Calculated properties

At the one-shot HSE06 on r2SCAN+rVV10 orbitals and geometries level, a free-standing (001) slab of polar orthorhombic (Pca21) ZrO2 with 6 cation layers (polar axis [001], coverage of 4 H2O per 27 Å² on each face, with 1 H⁺ per 27 Å² shifted from the positive face to the negative face) (remark: not checked against measurements; some molecules are loosely bound and turn easily; sensitive to the arrangement of H; the k-mesh can miss a band edge) shows an ionization potential of the positively poled surface of 7.33 eV, an E_vac − E_VBM at the negative polar surface of 7.56 eV, an electron affinity (positive polarization face) of 1.68 eV, a χ (P⁻ surface) of 1.90 eV and a calculated bandgap energy (counting any surface states) of 5.66 eV. At the r2SCAN+rVV10 level, a wurtzite AlN (11-20) slab model (space group P63mc, 10 cation layers, no substrate) (with 1 adsorbed HF per face in a 27 Å² surface unit cell) (remark: not checked against measurements; sensitive to the arrangement of H; the k-mesh can miss a band edge) shows an ionization energy averaged over both surfaces of 6.87 eV, an electron affinity averaged over both surfaces of 3.26 eV and a calculated bandgap energy (counting any surface states) of 3.60 eV. According to one-shot HSE06 on r2SCAN+rVV10 orbitals and geometries, a freestanding nanosheet of polar Pmn2_1-phase HfO2 with (110) faces and 8 cation layers (indices defined for lattice constants 3.4, 5.1, 3.8 Å, nothing adsorbed) (remark: not checked against measurements; the k-mesh can miss a band edge) has an ionization energy averaged over both surfaces of 7.61 eV, an electron affinity averaged over both surfaces of 2.41 eV and a calculated bandgap energy (counting any surface states) of 5.20 eV. At the r2SCAN+rVV10 level, a free-standing (011) slab of polar orthorhombic (Pca21) Hf0.5Zr0.5O2 with 4 cation layers (P ∥ c, alt. Hf/Zr planes, F⁻ ads. on (+) face, O swapped for F on (−) face, 1 each per 37 Å²) (remark: the same calculation in HSE06 missed its lab check; the k-mesh can miss a band edge) shows an IP (bulk VBM, P⁺ surface) of 8.55 eV and an IE from the bulk valence band edge (P⁻ face) of 6.68 eV. At the one-shot HSE06 on r2SCAN+rVV10 orbitals and geometries level, a free-standing rock-salt (Fm-3m) MgO(210) slab with 11 cation layers (clean surface) (remark: this method missed its lab check; the k-mesh can miss a band edge) shows an ionisation potential from the bulk valence band maximum averaged over the two faces of 6.46 eV. At the one-shot HSE06 on r2SCAN+rVV10 orbitals and geometries level, a free-standing (110) film of 12 cation layers cut from cubic (fluorite, Fm-3m) CeO2 (bare) (remark: not checked against measurements; the k-mesh can miss a band edge) shows an ionization energy averaged over both surfaces of 5.67 eV. At the one-shot HSE06 on r2SCAN+rVV10 orbitals and geometries level, the 4-cation-layer rutile (P42/mnm) TiO2(110) slab in vacuum (2×1 cell, with 2 × (O replaced by 2 F) on each face per 38 Å² cell) (remark: not checked against measurements; the k-mesh can miss a band edge) shows an ionization energy averaged over both surfaces of 9.73 eV. According to one-shot HSE06 on r2SCAN+rVV10 orbitals and geometries, a free-standing (101) film of 6 cation layers cut from tetragonal (P42/nmc) HfO2 (indexed on a 3.6 × 3.6 × 5.2 Å cell, bare, doped with 1 Ti for Hf per 45 Å² cell, dopants in the outermost cation layer) (remark: not checked against measurements; includes the doped film's leaving its phase; the k-mesh can miss a band edge) has an ionization energy of the surface near the dopants of 8.03 eV, an ionization potential on the side away from the dopants of 5.61 eV, an electron affinity of the surface near the dopants of 4.16 eV, an electron affinity (EA) at the face farther from the dopants of 1.74 eV and a calculated bandgap energy (counting any surface states) of 3.87 eV. According to r2SCAN+rVV10, a free-standing (001) slab of polar orthorhombic (Pca21) ZrO2 with 6 cation layers (polar axis c, 1×2 cell, with 2 × (OH⁻ added on the positive face and H⁺ added on the negative face), doped with 1 Ti for Zr per 53 Å² cell, dopants in the middle layers) (remark: not checked against measurements; sensitive to the arrangement of H; the k-mesh can miss a band edge) has an ionization potential of the positively poled surface of 6.78 eV, an E_vac − E_VBM at the negative polar surface of 5.82 eV, an electron affinity (positive polarization face) of 3.24 eV, a χ (P⁻ surface) of 2.29 eV and a calculated bandgap energy (counting any surface states) of 3.54 eV.